DFT results

## Y2SbO2 (space group No. 139)
r2SCAN+rVV10, from the optical spectrum results
plasma energy of the free electrons: 4.80 eV

## Na2Li4Au3In3 (space group No. 119)
r2SCAN, from the optical spectrum results
plasma energy of the free electrons: 6.31 eV

## Sn2NbS2 (space group R3m), wavelength: 633, thickness: 10
r2SCAN, from the optical spectrum results
plasma energy of the free electrons: 5.54 eV

## Cs2BiSe6 (space group No. 148)
r2SCAN+rVV10, from the optical spectrum results
plasma energy of the free electrons: 2.01 eV

## InZrSe2 (space group No. 164)
r2SCAN, from the optical spectrum results
plasma energy of the free electrons: 3.71 eV

## ordered Ta0.5Nb0.5S2 (space group No. 164)
r2SCAN, from the optical spectrum results
plasma energy of the free electrons: 4.45 eV

## CaPtSi (space group No. 198)
r2SCAN, from the optical spectrum results
plasma energy of the free electrons: 2.87 eV

## Zr2SeS2 (space group No. 12)
r2SCAN, from the optical spectrum results
plasma energy of the free electrons: 3.64 eV

## Na3Tl5Sb (space group No. 193)
r2SCAN, from the optical spectrum results
plasma energy of the free electrons: 4.20 eV

## CdSb7As (space group No. 156)
r2SCAN+rVV10, from the optical spectrum results
plasma energy of the free electrons: 2.80 eV

## Pt2Ge (space group No. 139), wavelength: 800, thickness: 10
PBEsol, from the optical spectrum results
plasma energy of the free electrons: 7.05 eV

## BaNb2O5 (space group No. 65)
r2SCAN, from the optical spectrum results
plasma energy of the free electrons: 4.31 eV

## NaIrB (space group No. 129)
r2SCAN, from the optical spectrum results
plasma energy of the free electrons: 4.05 eV

## BaCoRuP2 (space group I-4m2)
r2SCAN+rVV10, from the optical spectrum results
plasma energy of the free electrons: 3.40 eV

## WOCl2 (space group C2/m)
r2SCAN+rVV10, from the optical spectrum results
plasma energy of the free electrons: 3.63 eV

## CaPd2Zn3 (space group No. 191)
r2SCAN, from the optical spectrum results
plasma energy of the free electrons: 6.14 eV